DFT results

HCl on the dehydroxylated, siloxane-bridged α-quartz SiO2(0001) surface, intact molecule, surface coverage 0.70 nm^-2 | ωB97M-V//r2SCAN+rVV10 (remark: not checked against measurements) | adsorption energy E_ads (negative = exothermic): -0.21 eV